Calculated properties

[r2SCAN] hexagonal AlTi4SiN2 (space group No. 187): net magnetization = 0.00 μB/atom
[DD-r2SCANH with spin-orbit coupling] triclinic tantalum niobium oxide TaNbO5 (space group No. 2): minimum direct energy gap less the fundamental gap with the dielectric-dependent hybrid DD-r²SCANH = 0.14 eV
[anisotropic Eliashberg theory in r2SCAN] tetragonal ordered Zr0.75Ti0.25N (space group No. 139), spin-orbit: if heavy: anisotropic Eliashberg Tc with the r2SCAN functional (incl. SOC correction, if any) = 17.1 K
[r2SCAN] orthorhombic radium germanide Ra2Ge (space group No. 62): mass density = 6.74 g cm⁻³, energy above the lowest-energy combination of other phases = -51 meV/atom, cohesive energy of the solid = 2.74 eV per atom, density of states at the Fermi level = 0.01 per eV per atom
[r2SCAN with the gap of HSE06, with independent particles] NaLa2BiSeS (space group P-3m1): extinction coefficient k of the film at 248 nm = 1.54, optical constant n of the film at a wavelength of 248 nm = 2.77
[HSE06] rhombohedral zirconium niobium oxide ZrNb3O6 (space group No. 148): net magnetization = 0.00 μB/atom
[r2SCAN+U] GeWO4 (space group Cmmm): maximum local magnetic moment = 0.85 Bohr magnetons, magnetisation μ0M = 0.00 T, energy advantage of parallel spin alignment over the best alternative arrangement = -282 meV per magnetic atom
[r2SCAN+rVV10] MgGa2Ge2 (space group P-3m1): net magnetization = 0.00 μB/atom
[a learned potential, quasi-harmonic to first order, on a structure that the potential relaxed and DFT didn't] orthorhombic NiLiAsO4 (space group No. 74): αc (300 K, MLIP) = 6.0 ×10⁻⁶ K⁻¹
[r2SCAN] orthorhombic ScCaB3O7 (space group No. 35), temperature: 300: maximum directional lattice thermal conductivity at 300 K from the Boltzmann transport equation with r2SCAN = 12.61 W/mK, κL (avg., isotopically pure, 300 K, r2SCAN-BTE) = 11.35 W/mK, 4ph scattering rate Γ_4ph normalised by the total rate for heat-carrying modes at 300 K (BTE with r2SCAN force constants) = 5.7 %, phonon MFP at 50% of cumulative κL at 300 K from the Boltzmann transport equation with r2SCAN = 59.8 nm, lattice contribution to the thermal conductivity along a at 300 K (Boltzmann transport, r2SCAN functional) = 10.31 W/mK, κL along b at 300 K (r2SCAN, phonon BTE) = 10.84 W/mK
[r2SCAN] cubic Fe-Co compound Fe5Co3 (space group No. 229): mean atomic volume = 11.4 Å³/atom
[PBEsol] trigonal lithium magnesium boride LiMg6B2 (space group No. 156): mass density = 1.85 g cm⁻³, energy above the lowest-energy combination of other phases = 59 meV/atom, density of states at the Fermi level = 0.35 per eV per atom